DFT results

Compound, Symmetry, Method, Volume per atom [A^3/atom]
orthorhombic AlZn2Ag4, Cmmm, DFT (r2SCAN), 17.0
tetragonal Cu3AgK4F12, I4/mmm, r2SCAN+U, 14.0
CsGa3S5, P21/c, r2SCAN+rVV10, 26.0
tetragonal Ga3PtLa, I-4m2, DFT (r2SCAN), 19.6
tetragonal GaHf4Ge, I422, DFT (r2SCAN), 19.4
triclinic RuRbBrCl6, P1, r2SCAN+rVV10, 28.5
PdAu5Zn8, I-4, DFT (r2SCAN), 16.1
tetragonal Ga2Ir4FeMn, P4/mmm, DFT (r2SCAN), 13.8
MgZr5, Cmmm, DFT (r2SCAN), 22.9
orthorhombic YB, Cmcm, r2SCAN+rVV10, 18.3
Sr2InAlO5, Cmc21, DFT (r2SCAN), 13.8
rhombohedral AlNi8Y3, R3m, DFT (r2SCAN), 14.3
tetragonal RhLa2Ca2, P4/mmm, DFT (r2SCAN), 36.8
monoclinic AgAsO4, C2/c, DFT (r2SCAN), 15.0
orthorhombic FeY, Pnma, DFT (r2SCAN), 22.1
orthorhombic ordered SnSe1.5S0.5, Pmn2_1, r2SCAN+rVV10, 25.5